Computed values

r²SCAN+U predicts that CuNiF6 in R-3 has a F_vib(50 K) of 57 meV/atom, a F_vib(100 K) of 56 meV/atom, a F_vib(200 K) of 46 meV/atom, a F_vib(298 K) of 29 meV/atom, a F_vib(600 K) of -63 meV/atom and a F_vib(1000 K) of -241 meV/atom.
DFT-r2SCAN predicts that Pb3O4 in P4_2/mbc has a F_vib(50 K) of 45 meV/atom, a F_vib(100 K) of 41 meV/atom, a F_vib(200 K) of 23 meV/atom, a F_vib(298 K) of -5 meV/atom, a F_vib(600 K) of -128 meV/atom and a F_vib(1000 K) of -348 meV/atom.
r²SCAN+rVV10 gives GeSiSe3 in C2/m a F_vib(50 K) of 33 meV/atom, a F_vib(100 K) of 28 meV/atom, a F_vib(200 K) of 7 meV/atom, a F_vib(298 K) of -25 meV/atom, a F_vib(600 K) of -164 meV/atom and a F_vib(1000 K) of -407 meV/atom.
DFT-r2SCAN gives K6MgO4 in P6_3mc a F_vib(50 K) of 39 meV/atom, a F_vib(100 K) of 36 meV/atom, a F_vib(200 K) of 20 meV/atom, a F_vib(298 K) of -6 meV/atom, a F_vib(600 K) of -127 meV/atom and a F_vib(1000 K) of -347 meV/atom.
r²SCAN+U predicts that Co5AlO8 in R-3m has a F_vib(50 K) of 82 meV/atom, a F_vib(100 K) of 81 meV/atom, a F_vib(200 K) of 76 meV/atom, a F_vib(298 K) of 66 meV/atom, a F_vib(600 K) of 0.0 meV/atom and a F_vib(1000 K) of -141 meV/atom.
r²SCAN+rVV10 gives Sr3CaS4 in Cmmm a F_vib(50 K) of 32 meV/atom, a F_vib(100 K) of 28 meV/atom, a F_vib(200 K) of 11 meV/atom, a F_vib(298 K) of -17 meV/atom, a F_vib(600 K) of -147 meV/atom and a F_vib(1000 K) of -379 meV/atom.
r²SCAN+rVV10 gives plumboselite (Pb3O2(SeO3)) in Cmc21 a F_vib(50 K) of 49 meV/atom, a F_vib(100 K) of 44 meV/atom, a F_vib(200 K) of 26 meV/atom, a F_vib(298 K) of -1 meV/atom, a F_vib(600 K) of -124 meV/atom and a F_vib(1000 K) of -343 meV/atom.
r²SCAN+rVV10 gives CsVS2 in C2/c a F_vib(50 K) of 37 meV/atom, a F_vib(100 K) of 31 meV/atom, a F_vib(200 K) of 9 meV/atom, a F_vib(298 K) of -22 meV/atom, a F_vib(600 K) of -160 meV/atom and a F_vib(1000 K) of -402 meV/atom.
DFT-r2SCAN gives BaIrF6 in R-3 a F_vib(50 K) of 49 meV/atom, a F_vib(100 K) of 46 meV/atom, a F_vib(200 K) of 31 meV/atom, a F_vib(298 K) of 7 meV/atom, a F_vib(600 K) of -106 meV/atom and a F_vib(1000 K) of -313 meV/atom.
DFT-r2SCAN predicts that CaGa2S4 in Fddd has a F_vib(50 K) of 40 meV/atom, a F_vib(100 K) of 37 meV/atom, a F_vib(200 K) of 22 meV/atom, a F_vib(298 K) of -4 meV/atom, a F_vib(600 K) of -122 meV/atom and a F_vib(1000 K) of -338 meV/atom.
r²SCAN+U+rVV10 gives CrBr2 in C2/m a F_vib(50 K) of 24 meV/atom, a F_vib(100 K) of 17 meV/atom, a F_vib(200 K) of -8 meV/atom, a F_vib(298 K) of -45 meV/atom, a F_vib(600 K) of -202 meV/atom and a F_vib(1000 K) of -469 meV/atom.
DFT-r2SCAN predicts that Ho(SeO3)F in P2_1/c has a F_vib(50 K) of 62 meV/atom, a F_vib(100 K) of 60 meV/atom, a F_vib(200 K) of 48 meV/atom, a F_vib(298 K) of 29 meV/atom, a F_vib(600 K) of -67 meV/atom and a F_vib(1000 K) of -250 meV/atom.
DFT-r2SCAN predicts that TiFeIrAl in F-43m has a F_vib(50 K) of 47 meV/atom, a F_vib(100 K) of 45 meV/atom, a F_vib(200 K) of 34 meV/atom, a F_vib(298 K) of 14 meV/atom, a F_vib(600 K) of -87 meV/atom and a F_vib(1000 K) of -280 meV/atom.
r²SCAN+U gives BaMn(BO3)2 in R-3 a F_vib(50 K) of 96 meV/atom, a F_vib(100 K) of 95 meV/atom, a F_vib(200 K) of 87 meV/atom, a F_vib(298 K) of 74 meV/atom, a F_vib(600 K) of 2 meV/atom and a F_vib(1000 K) of -144 meV/atom.
r²SCAN+rVV10 predicts that YInBr6 in C2 has a F_vib(50 K) of 19 meV/atom, a F_vib(100 K) of 11 meV/atom, a F_vib(200 K) of -19 meV/atom, a F_vib(298 K) of -60 meV/atom, a F_vib(600 K) of -231 meV/atom and a F_vib(1000 K) of -517 meV/atom.
DFT-r2SCAN predicts that Cu2GaAlSe2S2 in C2 has a F_vib(50 K) of 37 meV/atom, a F_vib(100 K) of 33 meV/atom, a F_vib(200 K) of 16 meV/atom, a F_vib(298 K) of -12 meV/atom, a F_vib(600 K) of -139 meV/atom and a F_vib(1000 K) of -365 meV/atom.
r²SCAN+rVV10 gives Cu3TaTe2Se2 in Cmm2 a F_vib(50 K) of 26 meV/atom, a F_vib(100 K) of 20 meV/atom, a F_vib(200 K) of -3 meV/atom, a F_vib(298 K) of -37 meV/atom, a F_vib(600 K) of -185 meV/atom and a F_vib(1000 K) of -442 meV/atom.
r²SCAN+U gives orthorhombic YMnO3 a F_vib(50 K) of 64 meV/atom, a F_vib(100 K) of 62 meV/atom, a F_vib(200 K) of 54 meV/atom, a F_vib(298 K) of 39 meV/atom, a F_vib(600 K) of -46 meV/atom and a F_vib(1000 K) of -214 meV/atom.
r²SCAN+U gives Al4VO7 in Cmcm a F_vib(50 K) of 88 meV/atom, a F_vib(100 K) of 87 meV/atom, a F_vib(200 K) of 81 meV/atom, a F_vib(298 K) of 70 meV/atom, a F_vib(600 K) of 3 meV/atom and a F_vib(1000 K) of -138 meV/atom.
DFT-r2SCAN predicts that Ba2AgSbO6 in I4/m has a F_vib(50 K) of 52 meV/atom, a F_vib(100 K) of 49 meV/atom, a F_vib(200 K) of 36 meV/atom, a F_vib(298 K) of 13 meV/atom, a F_vib(600 K) of -94 meV/atom and a F_vib(1000 K) of -293 meV/atom.
DFT-r2SCAN predicts that RbSb(SO4)F2 in Pna2_1 has a F_vib(50 K) of 69 meV/atom, a F_vib(100 K) of 65 meV/atom, a F_vib(200 K) of 49 meV/atom, a F_vib(298 K) of 25 meV/atom, a F_vib(600 K) of -83 meV/atom and a F_vib(1000 K) of -281 meV/atom.
DFT-r2SCAN predicts that Sr3B2S6 in C2/c has a F_vib(50 K) of 50 meV/atom, a F_vib(100 K) of 47 meV/atom, a F_vib(200 K) of 31 meV/atom, a F_vib(298 K) of 6 meV/atom, a F_vib(600 K) of -111 meV/atom and a F_vib(1000 K) of -322 meV/atom.
DFT-r2SCAN predicts that Cu4FeGe2S7 in C2 has a F_vib(50 K) of 39 meV/atom, a F_vib(100 K) of 36 meV/atom, a F_vib(200 K) of 19 meV/atom, a F_vib(298 K) of -7 meV/atom, a F_vib(600 K) of -129 meV/atom and a F_vib(1000 K) of -349 meV/atom.
DFT-r2SCAN gives tetragonal V5Si3 a F_vib(50 K) of 53 meV/atom, a F_vib(100 K) of 52 meV/atom, a F_vib(200 K) of 43 meV/atom, a F_vib(298 K) of 26 meV/atom, a F_vib(600 K) of -66 meV/atom and a F_vib(1000 K) of -246 meV/atom.